DFT results

| Compound | Case | Functional | Remark | F binding energy relative to interstitial F 5.1 Å into a-InGaZnO₄, positive if bound, E_F at the VBM of a-InGaZnO₄ [eV] |
|---|---|---|---|---|
| missing O atom with F added, near the boundary of amorphous SiO₂ on amorphous InGaZnO₄ | in the amorphous InGaZnO₄, 3.1 Å away from interface 2 | DFT (r2SCAN) | one site in one model; a lower structure may be missing; not checked against measurements | 2.32 |